HSE06-D3(BJ)//r²SCAN+rVV10 with a ωB97M-V cluster correction predicts that the etch step (*O)2SiF2 + H2(g) → (*O)SiHF2 + *OH (H2 breaking the Si-O back bond) on α-quartz SiO2(0001) with 9.7 geminal silanols per nm² (1.44 nm² cell) (remark: not checked against measurements) has an E_ads of the reactant (negative if bound) of -0.09 eV and an E(product) − E(separated reactants) of 1.00 eV.
rev-vdW-DF2//r²SCAN+rVV10 predicts that the reaction Ga(CH3)3(g) → Ga(CH3)2* + CH3* (dissociative adsorption; Ga(CH3)2 goes to the N rest atom and CH3 to the Ga adatom) at an adatom and the nearest rest atom (bare Ga and bare N) on 2×2 Ga adatom structure of clean GaN(000-1) (A = 1.05 nm² per surface cell) (remark: not checked against measurements) has a reactant adsorption energy (negative if bound) of -1.77 eV and an energy of the product relative to the separated reactants of -3.11 eV.
RPBE//r²SCAN+rVV10 gives the reaction GeH3C4H9(g) → GeH2C4H9* + H* (dissociative adsorption) at two bonded surface atoms (bare Si and bare Si) on otherwise hydrogen-terminated Si(110) surface (A = 1.25 nm² per surface cell) (remark: not checked against measurements) a reactant adsorption energy (negative if bound) of 0.20 eV and a reaction energy for the lowest-energy site found, from separated reactants to product of -1.64 eV.
RPBE//r²SCAN+rVV10 predicts that the etch step (*N)2SiF2 + COF2(g) → (*N)SiF3 + *N(COF) (COF2 breaking the Si-N back bond; once the site has reacted with 1 HF; the site also has a dative bond to *NH2) on β-phase Si3N4 (0001) surface functionalized with NH2 at 6.0 groups/nm² and NH at 6.0 groups/nm² (simulation cell of 1.50 nm²) (remark: not checked against measurements) has an E_ads of the reactant (negative if bound) of -0.01 eV and an E(product) − E(separated reactants) of 1.29 eV.
HSE06-D3(BJ)//r²SCAN+rVV10 with a ωB97M-V cluster correction gives the reaction Ga(CH3)3(g) → Ga(CH3)2* + CH3* (dissociative adsorption; Ga(CH3)2 goes to the Ge atom and CH3 to the Si atom) at the two atoms of one dimer (bare Si and bare Ge) on otherwise H-terminated Si(001)-(2×1) (A = 2.36 nm² per surface cell) (remark: not checked against measurements) a reactant adsorption energy (negative if bound) of -0.72 eV and an energy of the product relative to the separated reactants of -2.84 eV.
r²SCAN+rVV10 predicts that the reaction N-AlMe(OiPr)* + N → N-Al(OiPr)(CH2)* + NH (hydrogen abstraction by a radical; following N-H* + AlMe2(OiPr) → N-AlMe(OiPr)* + CH4; the grafted Al is bonded to one N and one NH2 of the surface) on AlN(10-10), with one NH2 on each top Al and one H on each top N (0.93 nm² cell) (remark: not checked against measurements; no other adsorption site was searched) has an E_ads before reaction (negative = bound) of -0.19 eV.
r²SCAN+rVV10 predicts that the etch step (*Ge)2GeCl2 + Cl2(g) → (*Ge)GeCl3 + *GeCl (Cl2 breaking the Ge-Ge back bond; once the site has reacted with 1 Cl2) on Ge(100)-(2×1) surface with every surface dimer terminated by one Cl per atom (surface area of 1.28 nm² per cell) (remark: not checked against measurements; includes the strain of a crowded layer) has a reactant adsorption energy before reaction (negative means binding) of -0.22 eV and an E(product) − E(separated reactants) of -2.25 eV.
r²SCAN+rVV10 gives the etch step (*C)2SiH2 + H(g) → (*C)SiH3 + *C• (H• breaking the Si-C back bond, from the Si side; once the site has reacted with 1 H2) on H-terminated 4H-SiC(0001) (one H per surface Si atom) (simulation cell of 0.98 nm²) (remark: not checked against measurements; on the hexagonally stacked one of this polytype's two terraces) an E_ads of the reactant (negative if bound) of -0.08 eV.